## defect chalcopyrite HgIn₂Te₄, temperature: 300, carriers: electrons, doping: 19
AMSET in r2SCAN with spin-orbit coupling results
n-type carrier mobility at 300 K computed with AMSET: 484 cm²/Vs
Seebeck coefficient calculated with AMSET at 300 K and an electron concentration of 10¹⁹ cm⁻³: -84 uV/K
expt.: electron mobility = 200 cm²/(V s) (defect chalcopyrite, 298 K)

## LiSbO3 (R-3), temperature: 300, carriers: electrons, doping: 19
AMSET in r2SCAN results
n-type carrier mobility at 300 K computed with AMSET: 98 cm²/Vs
Seebeck coefficient calculated with AMSET at 300 K and an electron concentration of 10¹⁹ cm⁻³: -165 uV/K
AMSET power factor at 300 K and optimal electron doping: 3.4 μW/(cm K²)